Formula; Space group; System; Theory; Remark; Result
single In atom on suspended pristine graphene, 6% biaxial tension applied; -; -; r²SCAN+rVV10; this method missed its lab check; "binding energy (at its deepest site, against the free atom, positive if bound) 1.46 eV; energy relative to the free atom (at the transition state for passing through) 7.46 eV; energy relative to bulk In (at its deepest site) 1.18 eV; energy relative to bulk In (at the transition state for passing through) 10.11 eV"
HfZrO4; Pc; Sr on Hf's site, polar orthorhombic phase, Hf and Zr in alternate (001) planes, charge -1, spin 1/2, about C1 symmetry, nucleus: O with 1 Hf at 2.08 Å, 1 O at 2.08 Å, 1 Zr at 2.10 Å and 1 Sr at 2.34 Å, with the most spin; r²SCAN on HSE06 geometries; this charge is never the stable one; "quadrupole coupling eQVzz/h of ¹⁷O -9.05 MHz; net spin on the atom (in its Voronoi cell) 0.560 electrons"
pristine Ru(0001); -; "surface Ru atom (bonded to 9 Ru, and to C of the adsorbate; level with the adsorbate-free surface's top heavy atom) beside reacted Ru(EtCp)2 (rearranged), coverage 0.99 per nm²"; r²SCAN ΔSCF on r²SCAN+rVV10 geometries; "its lab check passed, but had no case like this; other products may be lower"; "core-level Ru 3d5/2 binding energy (from the Fermi level, calibrated to one measured line) 279.71 eV; core-level Ru 3d5/2 binding-energy shift (relative to the substrate's own line) -0.29 eV; initial-state part of the Ru 3d5/2 shift (relative to the substrate's own line) -0.25 eV; final-state (screening) part of the Ru 3d5/2 shift (relative to the substrate's own line) -0.04 eV"
cubic boron nitride; -; C_N-v_B complex, charge 0, spin 1, about C3v symmetry, nucleus: B with 4 N at 1.56 Å, 2.89 Å from the atom with the most spin, mean of 3 alike; HSE06 hybrid DFT; in a test radical the isotropic part was over 25% off the all-electron value; "isotropic ¹¹B hyperfine coupling a -1.07 MHz; axial ¹¹B hyperfine coupling b (A∥ = a + 2b) 0.40 MHz"